Calculated properties

With r²SCAN, we obtain for C at the coincidence interface of Ir(111) with Ta-terminated WC-type TaN(0001) (one solute atom per 1.02 nm², matched at 16:13 surface cells, rotated by 13.9°, TaN strained by 2.7% and 2.7%) (remark: not checked against measurements; an idealized interface, with no sites tried inside the TaN; the host has moments that may be an artifact; the conductor would break within itself first) a free-surface segregation energy from an interstitial site in bulk Ir (negative if bound), solute on the Ir fracture surface of -2.38 eV.
Calculations on Ir Σ5 (001) twist GB (fcc) with B (1 solute atom per 0.74 nm²) with r²SCAN (remark: not checked against measurements) yield a FS segregation energy with the solute in its most stable site on either fracture surface, interstitial site in bulk Ir as zero (negative = bound) of -2.52 eV.
With r²SCAN, we obtain for B at the Ir(111)/β-Si3N4(0001) coincidence interface (one solute atom per 1.60 nm², with Si3N4 strained 3.2% and 3.2% to fit a 25:3 surface-cell match at 30° rotation) (remark: not checked against measurements; an idealized interface, with no sites tried inside the Si3N4; the fracture surfaces are metastable; may not be fully relaxed) a free-surface segregation energy from an interstitial site in bulk Ir (negative if bound), solute on the Ir fracture surface of -1.36 eV.
With r²SCAN, we obtain for carbon at the coincidence-lattice interface between Ir(111) and the N-terminated (000-1) face of wurtzite-structure AlN (one solute atom per 0.77 nm², with AlN strained 1% and 1% to fit a 4:3 surface-cell match at 30° rotation) (remark: not checked against measurements; an idealized interface, with no sites tried inside the AlN; includes a transfer of charge that parted faces wouldn't have) a free-surface segregation energy from an interstitial site in bulk Ir (negative if bound), solute on the AlN fracture surface of -3.49 eV.
Calculations on B impurity at the coincidence interface of (111)-oriented Ir and (0001)-oriented Ti (areal solute density 1/1.02 nm⁻², commensurate 16:13 surface cells, θ = 13.9°, ε(Ti) = 2.7%, 2.7%) with r²SCAN (remark: not checked against measurements; an idealized interface, with no sites tried inside the Ti; the interface's composition is only metastable; the conductor would break within itself first) yield a free-surface segregation energy from an interstitial site in bulk Ir (negative if bound), solute on the Ir fracture surface of -1.37 eV.
Calculations on N at the Ir(111)/TiN(111) coincidence interface with Ti-terminated TiN (one solute atom per 1.02 nm², with TiN strained 0.8% and 0.8% to fit a 16:13 surface-cell match at 13.9° rotation) with r²SCAN (remark: not checked against measurements; an idealized interface, with no sites tried inside the TiN; the conductor would break within itself first) yield a free-surface segregation energy from an interstitial site in bulk Ir (negative if bound), solute on the Ir fracture surface of -3.10 eV.